Computed values

r2SCAN meta-GGA predicts that La2CuN2 [I4/mmm] has an E_surf for the lowest-energy termination of the most easily formed face of 0.85 J/m2 and a work function of the most stable termination of the lowest-energy surface of 1.99 eV.

r2SCAN meta-GGA gives a (100) slab of Sn5Ir5Os3Ta8Li3Ge3 [Pmm2] (remark: may be polar) a surface energy γ of 2.26 J/m2.

r2SCAN meta-GGA gives HfPtSn [F-43m] a density of 12.80 g/cm3, an energy relative to competing phases of -231 meV/atom and an atomisation energy per atom of 6.19 eV/atom.

r2SCAN+rVV10 gives Zn3PtYSr2K [P-6m2] a density of 4.44 g/cm3, an energy relative to competing phases of 44 meV/atom, an atomisation energy per atom of 2.98 eV/atom and a D(E_F) of 0.62 per eV per atom.

r2SCAN meta-GGA predicts that Sm2ErAu3Sb4 (samarium erbium gold antimonide) [I-42d] has a cell volume per atom of 24.6 Å3/atom.

r2SCAN+D4 predicts that GeTe2 [P63mc] has a density of 6.28 g/cm3, an energy relative to competing phases of 138 meV/atom and a D(E_F) of 0.67 per eV per atom.

r2SCAN+rVV10 predicts that Mg3WN4 (magnesium tungsten nitride) [I-42m] has a net magnetization of 0.00 Bohr magnetons per atom.

r2SCAN+U gives FeMg3Si4O12 [Pm] (remark: the magnetic order is undecided) a net magnetization of 0.00 Bohr magnetons per atom.

G0W0 with spin-orbit coupling gives CsCd4As3 (cesium cadmium arsenide) [P4/mmm] a computed E_gap of 0.84 eV.

DFT-LDA predicts that the (110) surface of YPd4HgCd [Cmmm] has a work function φ of 4.48 eV.

RPBE predicts that the (101) surface of Pt4Zn11Al [P4/mmm] (remark: on the Pt2Zn5Al side of (101), next to Pt) has an activation barrier E_a for dissociating gaseous H2 on the surface, calculated with the RPBE functional of 0.48 eV, a RPBE energy of the H2 dissociation transition state relative to the gas-phase molecule and clean surface of 0.48 eV and an E_ads(dissociated H2, adjacent fragments, RPBE) of 0.19 eV.

r2SCAN meta-GGA predicts that BeMnMoNb3Si2 [C2/m] has a mean energy for a set of vacant lattice sites of 2.64 eV.